Calculated properties

Crystal  Symmetry  Method  Result
Li2YReN4  C2, no. 5  r2SCAN  mean Bader charge (Li) 0.89 e; mean Bader charge (Y) 2.06 e; mean Bader charge (Re) 2.30 e; mean Bader charge (N) -1.53 e
C4H4N6  Fdd2  r2SCAN + spin-orbit coupling  valence spin splitting 0.00 meV; conduction spin splitting 0.00 meV